Computed values

At the rSCAN level, HfTiO4 (hafnium titanate) (Pmmm) (+0.75% uniaxial strain along [010]) (remark: doubtful) shows an average electron effective mass of 1.05 m_0.
According to PBEsol, Ge3Si3N8 (R3) has an average electron effective mass of 0.36 m_0.
At the PBE level, BaSrIn2O5 (Cc) (+1.5% uniaxial strain along [100], other dimensions held) shows an average electron effective mass of 0.26 m_0.
At the mBJ level, CaSrHf2O6 (Amm2) shows an average electron effective mass of 0.65 m_0.
At the r²SCAN level, a 2D form of Sn3SSe5 (remark: doubtful) shows an average electron effective mass of 0.33 m_0.
According to SCAN, Mg2PCl (P3m1) has an average electron effective mass of 0.31 m_0.
According to PBEsol, ZnTiO3 (zinc metatitanate) (C2/m) has an average electron effective mass of 1.43 m_0.
At the r²SCAN level, InGa2AlO6 (R3) shows an average electron effective mass of 0.28 m_0.
According to GLLB-SC, Ge5Si11 (Pm) (-0.5% biaxial strain in the (001) plane) has an average electron effective mass of 0.27 m_0.
At the PBEsol level, M'-yttrium tantalate (-1.2% biaxial strain in the (001) plane) shows an average electron effective mass of 1.70 m_0.
According to GFN1-xTB (tight binding), a 2D form of WSSe (+2% biaxial strain in its plane) has an average electron effective mass of 0.40 m_0.
According to optB88-vdW, scheelite-type hafnium germanate (+6.75% shear strain between [100] and [001]) (remark: doubtful) has an average electron effective mass of 0.74 m_0.